Computed values

Q: What does r2SCAN on HSE06 geometries give for the Sc_Hf-W_Hf complex in HZO (HfZrO4) (space group Pc) (polar orthorhombic phase, Hf and Zr in alternate (001) planes, charge 0, spin 1/2, about C1 symmetry, nucleus: Zr with 7 O at 2.03 to 2.27 Å, 3.41 Å from the atom with the most spin) (remark: not checked against measurements)?
A: The quadrupole coupling eQVzz/h of ⁹¹Zr is -24.8 MHz.

Q: What does HSE06 give for the oxygen interstitial (O_i) in the vicinity of the SiO2–4H-SiC(11-20) interface (7.4 Å deep in the 4H-SiC at interface 2, 0 charge state bonded to 1 C + 1 Si, -2 charge state bonded to 4 Si) (remark: one site in one model; a metastable level; this method missed its lab check; includes rebonding)?
A: The mass-weighted displacement ΔQ between the charge states (-1/-2) is 10.5 amu^½ Å.